Computed values

a mean-field microkinetic model on RPBE//rev-vdW-DF2 (worse than guessing on published processes) predicts that thermal ALD of Rh on Rh(111) from Rh(acac)3, then (CH3)2NNH2 (doses: 10 Pa for 2 s then 100 Pa for 10 s, with 5 s purges, acac: acetylacetonate) (remark: this model missed its lab check; the model has no sink for the precursor's carbon, so any that stays limits growth; no growth of Rh; that may be false, as this functional puts deposition too far uphill) has a net Rh loading per cycle at T = 100 °C of 0.00 atoms/nm², a net Rh loading per cycle at T = 200 °C of 0.00 atoms/nm², a net Rh loading per cycle at T = 300 °C of 0.00 atoms/nm² and a net Rh loading per cycle at T = 400 °C of 0.00 atoms/nm².